DFT results

BeCdSe2 (space group Pna2_1, no. 33)
functional: r2SCAN meta-GGA
directional harmonic mean hole mass ⟨1/mh*⟩⁻¹: 0.423 mₑ
highest Γ-point phonon frequency of the simulation cell: 500.1 cm^-1

GeO6Y2Zn (space group R-3, no. 148)
functional: GGA-PBEsol
remark: doubtful
directional harmonic mean hole mass ⟨1/mh*⟩⁻¹: 1.708 mₑ

BiIn2Ni4SbTi4 (space group I-4, no. 82)
functional: vdW-DF3-opt2
directional harmonic mean hole mass ⟨1/mh*⟩⁻¹: 0.938 mₑ
enthalpy of mixing ΔH_mix from the I-42d end members Ti2Ni2InSb and Ti2Ni2InBi: 0.849 meV atom⁻¹

In2O11Si3Sn (space group P1, no. 1)
functional: r²SCAN+rVV10
directional harmonic mean hole mass ⟨1/mh*⟩⁻¹: 5.297 mₑ

AlNaSe2 (space group R3m, no. 160)
functional: GGA-PBEsol
directional harmonic mean hole mass ⟨1/mh*⟩⁻¹: 0.547 mₑ
shear modulus (VRH average): 26.33 GPa
E_VRH: 67.29 GPa
elastic stiffness c11: 109.2 GPa
elastic stiffness c12: 36.19 GPa

BaN4Sn2Sr (space group I-4, no. 82)
functional: rSCAN
directional harmonic mean hole mass ⟨1/mh*⟩⁻¹: 1.120 mₑ

AlGaIn3P5 (space group R3m, no. 160)
functional: GGA-PBEsol
directional harmonic mean hole mass ⟨1/mh*⟩⁻¹: 0.187 mₑ
shear modulus (VRH average): 37.17 GPa
E_VRH: 95.32 GPa
elastic stiffness c11: 128.2 GPa
elastic stiffness c12: 47.35 GPa

Cs3NaSe (space group Pm-3m)
functional: GGA-PBEsol
directional harmonic mean hole mass ⟨1/mh*⟩⁻¹: 1.049 mₑ
shear modulus (VRH average): 3.84 GPa
E_VRH: 9.85 GPa
elastic stiffness c11: 19.28 GPa
elastic stiffness c12: 1.62 GPa

AuKSe2Zn (space group Cmme, no. 67)
functional: optB88-vdW
remark: doubtful
directional harmonic mean hole mass ⟨1/mh*⟩⁻¹: 0.415 mₑ

Rb2AgF3 (space group Immm)
functional: r²SCAN+SOC
remark: doubtful
directional harmonic mean hole mass ⟨1/mh*⟩⁻¹: 5.532 mₑ

BaCd2Pb3S6 (space group C2/m, no. 12)
functional: GGA-PBEsol
directional harmonic mean hole mass ⟨1/mh*⟩⁻¹: 0.478 mₑ
shear modulus (VRH average): 21.83 GPa
E_VRH: 58.28 GPa
VRH Poisson's ratio: 0.335
longitudinal sound speed in the polycrystalline material: 3.645 km/s

Al2Au3GaSe6 (space group C2/m, no. 12)
functional: rMS-RPBEl
remark: doubtful
directional harmonic mean hole mass ⟨1/mh*⟩⁻¹: 0.524 mₑ

thallium niobate (TlNbO3) (space group R3m, no. 160)
functional: WC
directional harmonic mean hole mass ⟨1/mh*⟩⁻¹: 0.482 mₑ

Al2As4Ga3Sb (space group R3m, no. 160)
functional: r2SCAN meta-GGA
remark: doubtful: the gap is so narrow that the bands may be inverted
directional harmonic mean hole mass ⟨1/mh*⟩⁻¹: 0.187 mₑ

Pb3SnSTe3 (space group R3m)
functional: GGA-PBEsol
remark: doubtful: the gap is so narrow that the bands may be inverted
directional harmonic mean hole mass ⟨1/mh*⟩⁻¹: 0.092 mₑ

AlInPSb (space group P222_1, no. 17)
functional: mBEEF
directional harmonic mean hole mass ⟨1/mh*⟩⁻¹: 0.180 mₑ

NaO2Ta (space group P6_3/mmc, no. 194)
functional: LDA (VWN)
directional harmonic mean hole mass ⟨1/mh*⟩⁻¹: 0.626 mₑ

CsIrS2 (space group R3m, no. 160)
functional: r²SCAN+D3(BJ)-ATM
directional harmonic mean hole mass ⟨1/mh*⟩⁻¹: 0.933 mₑ

CdSiF6 (space group R-3)
functional: r2SCAN meta-GGA
remark: doubtful
directional harmonic mean hole mass ⟨1/mh*⟩⁻¹: 2.661 mₑ

AlGa2In3P6 (space group P-4m2, no. 115)
functional: r2SCAN meta-GGA
directional harmonic mean hole mass ⟨1/mh*⟩⁻¹: 0.231 mₑ

Ge2Pt3SiTi3 (space group I-4m2, no. 119)
functional: mBJ
directional harmonic mean hole mass ⟨1/mh*⟩⁻¹: 0.704 mₑ

LuOPZn (space group R-3m, no. 166)
functional: GGA-PBEsol
directional harmonic mean hole mass ⟨1/mh*⟩⁻¹: 0.339 mₑ
shear modulus (VRH average): 62.21 GPa
E_VRH: 157.8 GPa
elastic stiffness c11: 205.3 GPa
elastic stiffness c12: 82.72 GPa

KNa2O4V (space group I-42m, no. 121)
functional: r2SCAN meta-GGA
remark: doubtful
directional harmonic mean hole mass ⟨1/mh*⟩⁻¹: 3.653 mₑ

In3GaAlAs5 (space group R3m)
functional: r²SCAN+D4
directional harmonic mean hole mass ⟨1/mh*⟩⁻¹: 0.085 mₑ